Calculated properties

LDA gives wurtzite-type AlN with zinc substituted on 25% and germanium on 25% of the cation sites (stress-free, one quasi-random Al24Zn12Ge12N48 cell, uniform polarization reversal through the layered hexagonal structure) (remark: not checked against measurements) a polarization reversal barrier of 350.3 meV per formula unit, a ΔE between final and initial polarization states, E_final − E_initial, with dopants kept on their original sites of 6.8 meV per formula unit and a spontaneous polarisation along c, taken as half the switched charge of 138.2 μC/cm².
HSE06 on r2SCAN+rVV10 geometries gives wurtzite-type AlN with magnesium substituted on 8.33% and zirconium on 8.33% of the cation sites ((0001) film at +3% biaxial strain, one quasi-random Al40Mg4Zr4N48 cell, uniform polarization reversal through the layered hexagonal structure) (remark: not checked against measurements) a polarization reversal barrier of 134.3 meV per formula unit.
r2SCAN+rVV10 predicts that wurtzite GaN doped with 8.33% In on the cation sites ((0001) film at -1% biaxial strain, one quasi-random Ga44In4N48 cell, lowest unconstrained path found for polarization reversal in 48 formula units) (remark: not checked against measurements) has a polarization reversal barrier of 124.9 meV per formula unit.
LDA gives polar orthorhombic (Pca21) ZrO2 with Al on 6.25% of the cation sites and compensating vacancies on 1.56% of the O sites, with the dopants filling adjacent cation planes in turn, normal to the polar phase's c axis (stress-free, Zr30Al2O63 cell, uniform polarization reversal with the polar and spacer layers swapping roles) (remark: not checked against measurements) a polarization reversal barrier of 34.1 meV per formula unit, a ΔE between final and initial polarization states, E_final − E_initial, with dopants kept on their original sites of 28.9 meV per formula unit and a spontaneous polarisation along c, taken as half the switched charge of 46.9 μC/cm².
r2SCAN+rVV10 gives Sc,Mo-codoped polar orthorhombic HfO2 (Pca2₁) with 12.5% Sc and 6.25% Mo on the cation sites (stress-free, one quasi-random Hf26Sc4Mo2O64 cell, uniform polarization reversal with the polar and spacer layers swapping roles) (remark: not checked against measurements; another path to the same state is lower) a polarization reversal barrier of 58.8 meV per formula unit.
HSE06 on r2SCAN+rVV10 geometries gives strontium-doped Hf0.5Zr0.5O2 in the polar Pca2_1 phase, Sr on 3.12% of cation sites with compensating V_O on 1.56% of O sites ((111) film at +3% biaxial strain, one quasi-random Zr16Hf15SrO63 cell, uniform polarization reversal with the polar and spacer layers swapping roles) (remark: not checked against measurements; may be too low, as this method's own top may lie elsewhere) a polarization reversal barrier of 19.9 meV per formula unit.
r2SCAN+rVV10 predicts that wurtzite-type AlN with lithium substituted on 16.7% and phosphorus on 16.7% of the cation sites (stress-free, one quasi-random Al32Li8P8N48 cell, lowest unconstrained path found for polarization reversal in 48 formula units) (remark: not checked against measurements; the saddle is unconfirmed; may be too low) has a polarization reversal barrier of 46.7 meV per formula unit.
r2SCAN gives wurtzite ZnS doped with 41.7% Cd on the cation sites (stress-free, one quasi-random Zn28Cd20S48 cell, uniform polarization reversal through the layered hexagonal structure) (remark: not checked against measurements) a polarization reversal barrier of 278.0 meV per formula unit, a ΔE between final and initial polarization states, E_final − E_initial, with dopants kept on their original sites of -0.3 meV per formula unit and a spontaneous polarisation along c, taken as half the switched charge of 58.7 μC/cm².